DFT (PBE) gives TiAl3 [#44] a density of states within about 0.2 eV of the Fermi level of 0.453 states/eV per atom, a mean Fermi velocity of 4.956 10⁵ m/s, a Drude plasma energy (mean over directions) of 5.042 eV and a resistivity times mean free path, ρλ (mean over directions) of 13.51 10⁻¹⁶ Ω m².

DFT (PBE) predicts that TiVO4 [#119] (+3.6% [001] uniaxial strain, lateral dimensions fixed) has a density of states within about 0.2 eV of the Fermi level of 0.580 states/eV per atom, a spin polarisation near the Fermi level of 98.36 %, a largest spin moment on one atom of 0.812 μB and a uniaxial stress, positive in tension of 5.993 GPa.